{"formula": "the aqueous reaction S(O)2(OH)(OOH) + Ge(OH)(SiH3)3 → H2SO4 + Ge(OH)(SiH3)2(OSiH3)", "case": "undissociated molecules at 1 mol/L in pure water, no explicit solvent", "xc": "DLPNO-CCSD(T)/CBS//B3LYP-D4 plus ωB97M-V/SMD solvation", "remark": "checked against only a few measurements", "reaction free energy at 25 °C [kJ/mol]": -466.7}